Calculated properties

α-aluminum(III) oxide (R-3c), N_O–F_O complex, charge 0 by r²SCAN => Al Bader charge averaged over 2 atoms located 1.6 Å from the center of the defect 2.49 e, Q_O (Bader, single atom at r = 2.2 Å from the defect centre) -1.68 e, Al Bader charge averaged over 2 atoms located 2.3 Å from the center of the defect 2.50 e, O Bader charge averaged over 2 atoms located 2.4 Å from the center of the defect -1.68 e, Q_O (Bader, single atom at r = 2.9 Å from the defect centre) -1.67 e, Q_Al (Bader, single atom at r = 3.0 Å from the defect centre) 2.51 e